Calculated properties

Task: estimate the a mean-field microkinetic model on rev-vdW-DF2 (worse than guessing on published processes) result for thermal ALD of Mo on Mo(110) from Mo(CH2CHCH2)Cp(CO)2, then N2H4 (doses: 10 Pa for 2 s then 100 Pa for 10 s, with 5 s purges) (remark: this model missed its lab check; the precursor already loosens a ligand as it lands; the model has no sink for the precursor's carbon, so any that stays limits growth; saturation is unsure, as dense layers rebuild the surface; self-limited growth, with solid C favoured; the cycles swing, perhaps falsely, and their mean is taken).
Answer: net Mo loading per cycle at T = 400 °C 0.24 atoms/nm²